DFT results

| formula | symmetry | functional | result |
|---|---|---|---|
| silver selenide (Ag₃Se₂) | C2/m, No. 12 | r²SCAN | unscreened Drude plasma energy 2.95 eV; lowest bare plasma energy over all polarisations 2.75 eV; ħω of the lowest plasmon 14.03 eV; total solar absorptance of an opaque surface 57 %; visible light transmittance of a 10 nm film 47 %; spectral extent of optical hyperbolicity 0.00 eV |
| Ni-Zn-Al compound Ni₂ZnAl | Fm-3m, No. 225 | r²SCAN | unscreened Drude plasma energy 7.19 eV; ħω of the lowest plasmon 16.28 eV; quasi-static Q_LSPR (−ε1/ε2) at 633 nm 0.56; total solar absorptance of an opaque surface 36 %; visible light transmittance of a 10 nm film 43 %; avg. Im ε_inter for λ from 800 to 2500 nm 6.8 |
| Nb-Pd-Zn compound Nb₂Pd₉Zn | P4/mmm, No. 123 | r²SCAN | unscreened Drude plasma energy 2.19 eV; lowest bare plasma energy over all polarisations 1.80 eV; ħω of the lowest plasmon 9.07 eV; total solar absorptance of an opaque surface 38 %; visible light transmittance of a 10 nm film 11 %; spectral extent of optical hyperbolicity 0.00 eV |
| Ir3InB2 | Pmma | r²SCAN | unscreened Drude plasma energy 4.27 eV; lowest bare plasma energy over all polarisations 2.69 eV; ħω of the lowest plasmon 22.97 eV; total solar absorptance of an opaque surface 49 %; visible light transmittance of a 10 nm film 34 %; spectral extent of optical hyperbolicity 0.00 eV |
| Ba-Pt-Sn compound Ba₂PtSn₂ | C2/m, No. 12 | r²SCAN | unscreened Drude plasma energy 2.70 eV; lowest bare plasma energy over all polarisations 1.46 eV; ħω of the lowest plasmon 10.63 eV; total solar absorptance of an opaque surface 54 %; visible light transmittance of a 10 nm film 36 %; spectral extent of optical hyperbolicity 0.00 eV |
| yttrium aluminum tin silicide (Y₂Al₂SnSi) | Amm2, No. 38 | r²SCAN | unscreened Drude plasma energy 3.98 eV; lowest bare plasma energy over all polarisations 3.11 eV; ħω of the lowest plasmon 14.77 eV; total solar absorptance of an opaque surface 44 %; visible light transmittance of a 10 nm film 19 %; spectral extent of optical hyperbolicity 0.00 eV |
| Ta5W4Ru | P4/mmm | r²SCAN | unscreened Drude plasma energy 5.78 eV; lowest bare plasma energy over all polarisations 4.61 eV; quasi-static Q_LSPR (−ε1/ε2) at 633 nm 0.16; total solar absorptance of an opaque surface 37 %; visible light transmittance of a 10 nm film 22 %; spectral extent of optical hyperbolicity 0.00 eV |
| Ni3CoS4 | P-43m | r²SCAN | unscreened Drude plasma energy 2.93 eV; ħω of the lowest plasmon 3.80 eV; spectral width of the transmission window above the plasmon 0.67 eV; quasi-static Q_LSPR (−ε1/ε2) at 633 nm 0.39; total solar absorptance of an opaque surface 47 %; visible light transmittance of a 10 nm film 45 % |
| Pd₇GeSb₂ | I4/mmm, No. 139 | r²SCAN | unscreened Drude plasma energy 3.88 eV; lowest bare plasma energy over all polarisations 3.77 eV; quasi-static Q_LSPR (−ε1/ε2) at 633 nm 0.35; total solar absorptance of an opaque surface 36 %; visible light transmittance of a 10 nm film 25 %; spectral extent of optical hyperbolicity 0.00 eV |
| Nb3Ru4Ge | R-3m | r²SCAN | unscreened Drude plasma energy 2.76 eV; lowest bare plasma energy over all polarisations 2.12 eV; ħω of the lowest plasmon 23.22 eV; total solar absorptance of an opaque surface 41 %; visible light transmittance of a 10 nm film 12 %; spectral extent of optical hyperbolicity 0.00 eV |
| zirconium palladium antimonide (Zr₅PdSb₃) | P6₃/mcm, No. 193 | r²SCAN | unscreened Drude plasma energy 2.77 eV; lowest bare plasma energy over all polarisations 1.91 eV; ħω of the lowest plasmon 16.72 eV; total solar absorptance of an opaque surface 46 %; visible light transmittance of a 10 nm film 28 %; spectral extent of optical hyperbolicity 0.00 eV |
| Ca-Ga-Bi compound Ca₂GaBi₂ | Cmc2₁, No. 36 | r2SCAN+rVV10 | unscreened Drude plasma energy 2.97 eV; lowest bare plasma energy over all polarisations 0.50 eV; ħω of the lowest plasmon 12.37 eV; onset of interband transitions 0.45 eV; total solar absorptance of an opaque surface 52 %; visible light transmittance of a 10 nm film 23 % |